Simulation summary

Hf2TiN2 in R3m / DFT-PBE / volume per atom: 13.2 Å³ per atom
ZrMoN2 in P-3m1, at 2.5 GPa / DFT-PBEsol / volume per atom: 10.7 Å³ per atom
β′-AuZn / DFT (r2SCAN) / average DOS within approximately ±0.2 eV of the Fermi level: 0.223 states/eV per atom / Fermi-surface average of vF: 15.49 10⁵ m/s
HfO₆Pb₂Ti in Amm2, 1.5 GPa / DFT-PBE (remark: doubtful) / conduction-band effective mass: 1.03 m0
ScInN2 in R-3m, +2% biaxial strain in the (0001) plane, other dimensions held / DFT-PBE / average nearest-neighbor distance ⟨dNN⟩: 2.319 Å / minimum first-shell coordination distance d_min of In: 2.380 Å / first-shell In bond distance (max.): 2.380 Å
MnPS₃ (manganese phosphorus trisulfide), 2D form, at the lattice parameters of MnPSe₃ / DFT-PBEsol / maximum spin magnetic moment on a single atom: 4.040 μB
C₄Ta₂TiV in P2/m / MACE-MPA-0 (machine-learned potential) / E_f: -0.69 eV per atom
Ge₃Si₇ in R3m / DFT-PBE / volume per atom: 21.3 Å³ per atom